Simulation summary

1. GdAu$_2$Si$_2$ in #139, (1 0 0) surface plane, 6.3 Å film: DFT-r2SCAN work function 4.44 eV
2. Pb$_2$SnSSe$_2$ in #164, (11$\bar{2}$0) surface plane, 6.3 Å film: DFT-PBEsol work function 4.07 eV
3. Hf3NbCN2 in Imm2, (010) surface, 11.3 Å film: DFT-HSE06 work function 3.07 eV
4. LaAuGaAl$_2$ in #44, (1 0 0) surface plane, 8.6 Å film: HSE03 work function 4.05 eV
5. Mn$_4$RhCo$_3$ in #139, (1 0 0) surface plane, 4.0 Å film: DFT-r2SCAN work function 3.91 eV
6. EuPtGe in #198, (0 0 1) surface plane, 9.7 Å film: DFT-PBEsol (remark: doubtful: the cells may differ in a second way, such as a distortion that only some of them made, so their differences needn't come from the stated change) work function 3.78 eV
7. Ag$_6$TeO$_6$ in #148, (11$\bar{2}$0) surface plane, 5.1 Å film: SG4 work function 4.83 eV
8. HfZrBiSb, film with its surfaces parallel to the (11$\bar{2}$0) planes, about 10 Å thick: DFT-PBEsol work function 4.01 eV
9. Ta3Mo in P21/m, (010) surface, 6.9 Å film: DFT-PBEsol work function 4.80 eV
10. Mg$_2$Sc$_2$Ag$_3$ in #166, (0001) surface plane, 14.2 Å film: DFT-PBEsol work function 3.69 eV
11. V$_4$N$_3$, film with its surfaces parallel to the (100) planes, about 8 Å thick, with Cr for the outermost V: DFT-r2SCAN (remark: doubtful) work function 3.68 eV
12. Mg$_3$Y$_2$Cu in #194, (10$\bar{1}$0) surface plane, 10.2 Å film: DFT-HSE06 work function 3.32 eV
13. ZnMoF$_6$ in #148, (11$\bar{2}$0) surface plane, 7.8 Å film: DFT-PBEsol work function 5.52 eV
14. Hf$_3$Pd$_2$NiGaAl$_2$ in #38, (0 1 0) surface plane, 12.2 Å film: mBEEF work function 4.11 eV
15. TiCo in #62, (1 0 0) surface plane, 10.4 Å film: DFT-r2SCAN work function 3.37 eV
16. V$_3$Mo$_3$Sb$_2$ in #155, (10$\bar{1}$0) surface plane, 6.1 Å film: DFT-PBEsol work function 4.18 eV
17. GdFe$_2$B$_2$ in #139, (1 0 0) surface plane, 7.2 Å film: DFT-PBEsol work function 4.28 eV
18. Ti2TaSi6 in C222, (001) surface, 19.6 Å film: DFT-PBEsol work function 3.89 eV
19. WNiAl in #65, (1 0 0) surface plane, 8.1 Å film: HISS+SOC work function 4.56 eV
20. Ta$_3$W in #166, (0001) surface plane, 5.6 Å film: DFT-PBEsol work function 3.87 eV
21. CrGe, film with its surfaces parallel to the (10$\bar{1}$0) planes, about 12 Å thick: HISS work function 4.48 eV
22. Sc$_2$Zn$_3$Al in #194, (10$\bar{1}$0) surface plane, 13.6 Å film: DFT-r2SCAN work function 3.54 eV
23. NiAu$_2$CuSn$_2$ in #71, (0 0 1) surface plane, 12.7 Å film: DFT-PBEsol work function 4.61 eV
24. K2Ni3Se4 in Fddd, (010) surface, 7.8 Å film: DFT-PBEsol work function 4.14 eV
25. Pd8SbP2 in C2/m, (100) surface, 3.5 Å film: DFT-r2SCAN work function 4.62 eV
26. NbRhCuIn in #216, (1 1 0) surface plane, 6.7 Å film: r2SCAN+rVV10 work function 4.52 eV
27. Ti$_5$WRu$_6$, film with its surfaces parallel to the (001) planes, about 13 Å thick ({110} on the underlying cubic axes), with Al for the outermost Ru: DFT-r2SCAN work function 4.56 eV
28. MoRh2Co in I4/mmm, (100) surface, 7.5 Å film: DFT-r2SCAN work function 4.68 eV
29. Mg$_2$Au$_3$Bi in #123, (1 1 0) surface plane, 4.7 Å film: DFT-HSE06 (remark: doubtful) work function 3.89 eV
30. CaCuAl in #62, (1 0 0) surface plane, 10.5 Å film: WC work function 3.50 eV
31. TiNbGe in I4/mmm, (001) surface, 14.2 Å film: DFT-PBEsol work function 3.68 eV
32. Ta5Rh in Cmmm, (010) surface, 6.8 Å film: r2SCAN+SOC work function 4.81 eV